Crystal; Space group; System; Method; V_0 (PBEsol) [Å³/atom]; E_form at the PBEsol level [eV atom⁻¹]; PBEsol max. site moment [Bohr magnetons]
ZrNb2Fe4Co; R3m; compare: mixture; DFT-PBEsol; 13.24; -0.178; 1.33
YScFe2CoIr; Cm; compare: mixture; DFT-PBEsol; 14.92; -0.397; 1.97